substitutional N on an O site with added H near the amorphous Al<sub>2</sub>O<sub>3</sub>/amorphous InGaZnO<sub>4</sub> interface, distance from interface 1 into the amorphous InGaZnO<sub>4</sub>: 0.2 Å / r2SCAN (remark: one site in one model; includes a wider rearrangement of the stack; its depth differs with its charge; the passivant doesn't stay bonded at the defect; an unsure charge correction; not checked against measurements) / H binding energy relative to interstitial H 4.7 Å into a-InGaZnO<sub>4</sub>, positive if bound, E<sub>F</sub> at the VBM of a-InGaZnO<sub>4</sub>: -0.73 eV / binding energy (positive if bound) relative to interstitial H 4.7 Å into the amorphous InGaZnO<sub>4</sub>, Fermi level at mid-gap of amorphous InGaZnO<sub>4</sub>: -0.73 eV